Computed values

We ran r2SCAN+rVV10 on single In atom on defective monolayer h-BN (free-standing, single B vacancy) (remark: not checked against measurements; leaving the opening costs more) and found that its cross-layer diffusion barrier starting at the landing site is 1.19 eV. We ran HSE06+rVV10 on r2SCAN+rVV10 geometries on one Bi atom on a substrate-free InSe single layer with an isolated Se vacancy in the uppermost Se plane (remark: not checked against measurements; the path crosses beside the opening; may not be converged; from below, a trap on the path costs more to leave) and found that its Ea for penetration of the sheet from above, from the landing site is 3.32 eV and its permeation barrier through the sheet from the lower side, relative to the adsorption site where the atom lands is 0.99 eV.